First-principles data

FeMoO4Cl (#129) was studied in r2SCAN+U+rVV10, where its percentage lattice strain Δa/a at 1% volume dilatation equals 0.01 and its per cent change in c-axis length for a unit-cell volume change of 1 per cent equals 0.98. Within r²SCAN, Cu2GeSeS2 (#44) is found to have a percentage lattice strain Δa/a at 1% volume dilatation of 0.33, a per cent change in b-axis length for a unit-cell volume change of 1 per cent of 0.32 and a per cent change in c-axis length for a unit-cell volume change of 1 per cent of 0.35. PrRu2P2 (#139) was studied in r²SCAN, where its percentage lattice strain Δa/a at 1% volume dilatation equals 0.11 and its per cent change in c-axis length for a unit-cell volume change of 1 per cent equals 0.78. Within r²SCAN, δ1-lithium zinc orthophosphate is found to have a percentage lattice strain Δa/a at 1% volume dilatation of 0.32, a per cent change in b-axis length for a unit-cell volume change of 1 per cent of 0.33 and a per cent change in c-axis length for a unit-cell volume change of 1 per cent of 0.36. Within r²SCAN, NiPdSi2 (P21/m) is found to have a percentage lattice strain Δa/a at 1% volume dilatation of 0.32, a per cent change in b-axis length for a unit-cell volume change of 1 per cent of 0.30 and a per cent change in c-axis length for a unit-cell volume change of 1 per cent of 0.38. Within r²SCAN, Pb2ZrTiO6 (I4mm) is found to have a percentage lattice strain Δa/a at 1% volume dilatation of 0.08 and a per cent change in c-axis length for a unit-cell volume change of 1 per cent of 0.85. lithium orthogermanate (Li4GeO4) (#63) was studied in r²SCAN, where its percentage lattice strain Δa/a at 1% volume dilatation equals 0.32, its per cent change in b-axis length for a unit-cell volume change of 1 per cent equals 0.39 and its per cent change in c-axis length for a unit-cell volume change of 1 per cent equals 0.29. FeB-type HfB (Pnma) was studied in r²SCAN, where its percentage lattice strain Δa/a at 1% volume dilatation equals 0.31, its per cent change in b-axis length for a unit-cell volume change of 1 per cent equals 0.28 and its per cent change in c-axis length for a unit-cell volume change of 1 per cent equals 0.40. Within r²SCAN, ZrTi2N4 (#63) is found to have a percentage lattice strain Δa/a at 1% volume dilatation of 0.27, a per cent change in b-axis length for a unit-cell volume change of 1 per cent of 0.30 and a per cent change in c-axis length for a unit-cell volume change of 1 per cent of 0.43. Mg2Ir5ZnB2 (#127) was studied in r²SCAN, where its percentage lattice strain Δa/a at 1% volume dilatation equals 0.37 and its per cent change in c-axis length for a unit-cell volume change of 1 per cent equals 0.27. BaNi4O8 (#166) was studied in r2SCAN+U, where its percentage lattice strain Δa/a at 1% volume dilatation equals 0.24 and its per cent change in c-axis length for a unit-cell volume change of 1 per cent equals 0.52. CsGd2Ag3Te5 (#63) was studied in r2SCAN+rVV10, where its percentage lattice strain Δa/a at 1% volume dilatation equals 0.26, its per cent change in b-axis length for a unit-cell volume change of 1 per cent equals 0.38 and its per cent change in c-axis length for a unit-cell volume change of 1 per cent equals 0.35. MnRhAs (#189) was studied in r²SCAN, where its percentage lattice strain Δa/a at 1% volume dilatation equals 0.29 and its per cent change in c-axis length for a unit-cell volume change of 1 per cent equals 0.41. I-Cu2WS4 (I-42m) was studied in r2SCAN+rVV10, where its percentage lattice strain Δa/a at 1% volume dilatation equals 0.11 and its per cent change in c-axis length for a unit-cell volume change of 1 per cent equals 0.79. Gd7LuO12 (#24) was studied in r²SCAN, where its percentage lattice strain Δa/a at 1% volume dilatation equals 0.34, its per cent change in b-axis length for a unit-cell volume change of 1 per cent equals 0.33 and its per cent change in c-axis length for a unit-cell volume change of 1 per cent equals 0.33. SnTe (Pnma) was studied in r2SCAN+rVV10, where its percentage lattice strain Δa/a at 1% volume dilatation equals 0.33, its per cent change in b-axis length for a unit-cell volume change of 1 per cent equals 0.09 and its per cent change in c-axis length for a unit-cell volume change of 1 per cent equals 0.58.